Calculated properties

compound  case  functional  d_Sn-O (new bond, final state) [Å]
bixbyite In2O3(111) with a bridging hydroxyl coverage of 3.4 OH/nm²  reaction O-H* + Sn(iPr)(NMe2)3 → O-Sn(iPr)(NMe2)2* + HNMe2 (first ligand exchange), 1.78 nm² supercell  r²SCAN+rVV10  2.02